Computed values

hexagonal CrSb(0001)/trigonal Se(10-10) contact, lattice match 2 by r²SCAN+rVV10 with HSE06 band edges (remark: this method failed a lab check: a barrier's change between two metals on one substrate) → ΦBn 1.34 eV, ΦBp 0.237 eV
SiC(110) [F-43m] on top of cubic ZnGa2O4(110) by r²SCAN+rVV10 → ideal work of separation (W_sep) 2.28 J/m^2, minimum distance across the interface d_min 1.68 Å, potential step due to the interface dipole 0.846 eV
Ni(111) on CaCO3(10−14) (calcite structure) by r²SCAN+rVV10 with HSE06 band edges → ΦBn 3.90 eV
tetragonal Ga2AsP(100) [zincblende (110)] on a monoclinic ZnV2O6(001) substrate by r²SCAN+rVV10 with HSE06 band edges → ΔEv (Ga2AsP relative to ZnV2O6) 2.31 eV, ΔEc (Ga2AsP relative to ZnV2O6) 0.488 eV
3C-Ag(111)/cubic MgAl2O4(111) contact, lattice match 3 by r²SCAN+rVV10 with HSE06 band edges (remark: this method failed a lab check: a barrier's change between two metals on one substrate) → ΦBn 4.09 eV, ΦBp 3.18 eV
tetragonal AlGaAs2(001) [zincblende (100)] on top of orthorhombic perovskite BaTiO3(100), lattice match 2 by r²SCAN+rVV10 → ideal work of separation (W_sep) 1.32 J/m^2, minimum distance across the interface d_min 1.87 Å, potential step due to the interface dipole 0.286 eV
fcc Cu(100) on top of monoclinic ScNbO4(010) by r²SCAN+rVV10 (remark: this method failed a lab check: work of separation) → ideal work of separation (W_sep) 1.05 J/m^2
Sc4PdPt2 in I4/mmm by DFT-PBEsol → G-modulus 38 GPa, tensile modulus 103 GPa
Cu(001) coating on HfSiO4(101) by r²SCAN+rVV10 → vertical distance across the interface 2.17 Å
MAX-phase Zr2InN(0001) on top of cubic BAs(111)B by r²SCAN+rVV10 → minimum distance across the interface d_min 2.83 Å
cubic CuI(110) on a cubic BaSnO3(100) substrate, lattice match 3 by r²SCAN+rVV10 with HSE06 band edges → ΔEv (CuI relative to BaSnO3) 2.36 eV, ΔEc (CuI relative to BaSnO3) 2.33 eV
tetragonal CdGeAs2(100) on top of cubic InP(100), lattice match 2 by r²SCAN+rVV10 → ideal work of separation (W_sep) 1.86 J/m^2, minimum distance across the interface d_min 2.36 Å, potential step due to the interface dipole 0.190 eV